compound; space group; case; theory; remark; result
Au₂Tm; I4/mmm, #139; -; GGA-PBEsol; -; "average DOS within approximately ±0.2 eV of the Fermi level 3.084 states/eV per atom; avg. Fermi velocity v_F 0.862 10⁵ m/s; near-E_F spin polarization -87.44 %; max. atomic spin moment m_s 1.435 Bohr magnetons"
Ba3SiO5; I4/mcm; Ca substituting for Ba (10-fold site), 1 in 12; DD-r2SCANH; -; "theoretical maximum bandgap in the neighbourhood of the Fermi energy 6.548 eV; theoretical HOMO-LUMO gap 6.548 eV"
Pd₈W; I4/mmm, #139; (110) surface, film thickness 17.4 Å; r²SCAN; -; theoretical energy gap 0.0 eV
RhCoZnAl; F-43m; (110) surface, 6.2 Å film; HSE; doubtful; "average DOS within approximately ±0.2 eV of the Fermi level 0.326 states/eV per atom; near-E_F spin polarization -24.50 %"